{"compound": "(11-20)-oriented RuCo3 surface", "space_group": "P-6m2", "system": "film thickness 3.8 Å", "method": "DFT (r2SCAN)", "density of states N(E) averaged over approximately EF ± 0.2 eV [states/eV per atom]": 1.077, "spin polarisation near the Fermi level [%]": -36.54, "maximum local spin moment [μ_B]": 2.038}
{"compound": "TiSi3TaC5", "space_group": "P3m1", "system": "Mo_Ta, site fraction 1/4", "method": "DFT (PBEsol)", "density of states N(E) averaged over approximately EF ± 0.4 eV [states/eV per atom]": 0.197}
{"compound": "Ag2Cu3", "system": "slab cut parallel to the (101) plane, thickness ≈ 8 Å", "method": "DFT (r2SCAN)", "work function Φ [eV]": 4.3}
{"compound": "TaW2MoP4", "space_group": "P-6m2", "system": "Cl_P (next to 3 Ta and 3 W), site fraction 1/16", "method": "DFT (r2SCAN)", "lattice parameter a [Å]": 3.254, "c-axis lattice parameter [Å]": 12.93, "average distance from the dopant site to its 6 nearest neighbors [Å]": 2.562, "relative change in volume per atom [%]": 0.355}
{"compound": "NbWSe3Te", "space_group": "P3m1", "system": "As_Te (site 2 of 2), site fraction 1/6", "method": "PET-OMat-S (machine-learned potential)", "remark": "doubtful: it includes the strain energy of another functional's geometry", "ΔE_sub [eV]": 0.4}
{"compound": "MoPt2Si3", "space_group": "Pmc21", "system": "In substituting for Si (next to 1 Mo, 5 Pt and 2 Si), 1 in 12", "method": "r2SCAN+SOC", "ΔE_sub [eV]": 1.0}
{"compound": "CdHgZnSe3", "space_group": "P3m1", "system": "neutral Se_Hg (site 1 of 2), 36-atom simulation cell, with respect to the elemental phases", "method": "PET-MAD-S 1.6 (machine-learned potential)", "E_f [eV]": 1.7}
{"compound": "La5PSe4", "space_group": "I4/mmm", "system": "neutral V_La (next to 1 P and 5 Se), 30-site supercell", "method": "r2SCAN+D3(BJ)-ATM", "density of states N(E) averaged over approximately EF ± 0.4 eV [states/eV per atom]": 0.446}
{"compound": "Y3PtAu2In3", "space_group": "P-62m", "method": "DFT (r2SCAN)", "atomic volume [Å^3/atom]": 22}
{"compound": "Cd3ZnSe3Te", "space_group": "Cm", "method": "DFT (PBEsol)", "atomic volume [Å^3/atom]": 28}
{"compound": "LaZnIn", "space_group": "P63mc", "system": "Ag_In, site fraction 1/8", "method": "DFT (PBEsol)", "density of states N(E) averaged over approximately EF ± 0.4 eV [states/eV per atom]": 0.595}
{"compound": "Ti5Mo2C7", "space_group": "R-3m", "method": "DFT (PBEsol)", "density of states N(E) averaged over approximately EF ± 0.4 eV [states/eV per atom]": 0.286, "Voigt–Reuss–Hill shear modulus [GPa]": 187.9, "polycrystalline Young's modulus (Hill) [GPa]": 464.5, "C11 [GPa]": 554.8, "C12 [GPa]": 142.3, "C13 [GPa]": 181.8}